DFT results

compound	case	theory	remark	total energy relative to the ferroelectric orthorhombic phase (Pca21) [meV per formula unit]
(Ca, Mo):ZrO2, antipolar orthorhombic Pbca, Ca/(all cations) = 6.25%, Mo/(all cations) = 6.25%	relaxed lattice parameters and positions (zero stress), one Zr28Ca2Mo2O64 SQS, no configurational averaging	DFT-PBEsol	not checked against measurements	-7.8
Ba/W co-doped tetragonal ZrO2 (P42/nmc) with 6.25% Ba and 6.25% W on the cation sites	relaxed lattice parameters and positions (zero stress), one Zr28Ba2W2O64 SQS, no configurational averaging	DFT (LDA)	the same calculation in r2SCAN+rVV10 missed its lab check; the tetragonal cell is distorted, and is tetragonal only on average	-30.2
tetragonal (P42/nmc) Hf0.5Zr0.5O2 with Al on 9.38% of the cation sites and V on 9.38% of the cation sites	stress-free, one quasi-random Hf13Zr13Al3V3O64 cell	HSE06 on r2SCAN+rVV10 geometries	the same calculation in r2SCAN+rVV10 missed its lab check; the tetragonal cell is distorted, and is tetragonal only on average	-55.1
(Sr, W):ZrO2, antipolar orthorhombic Pbca, Sr/(all cations) = 6.25%, W/(all cations) = 6.25%	relaxed lattice parameters and positions (zero stress), one Zr28Sr2W2O64 SQS, no configurational averaging	DFT-PBEsol	not checked against measurements	-10.4
Ca/Ta co-doped orthorhombic Pbcn HfO2 with 3.12% Ca and 6.25% Ta on the cation sites	relaxed lattice parameters and positions (zero stress), one Hf29Ta2CaO64 SQS, no configurational averaging	DFT-PBEsol	not checked against measurements	58.3
(Al, H)-codoped ZrO2 in the antipolar Pbca structure (3.12% cation and 1.56% anion substitution, respectively)	relaxed lattice parameters and positions (zero stress), one Zr31AlO63H SQS, no configurational averaging	DFT (r2SCAN)	not checked against measurements	-0.7
m-ZrO2 (space group P21/c) with substitutional Ta at 6.25% of cation sites and N at 3.12% of anion sites	relaxed lattice parameters and positions (zero stress), one Zr30Ta2O62N2 SQS, no configurational averaging	DFT-PBEsol	not checked against measurements	-59.2
tetragonal (P42/nmc) ZrO2 with Ge on 6.25% of the cation sites and Ti on 6.25% of the cation sites	stress-free, one quasi-random Zr28Ge2Ti2O64 cell	DFT (LDA)	the same calculation in r2SCAN+rVV10 missed its lab check; the polar phase is strongly distorted	-26.0